First-principles data

- Ba1 Pd2 Zn2 (space group Fmmm): HSE density of states within about 0.4 eV of the Fermi level 0.306 states/eV per atom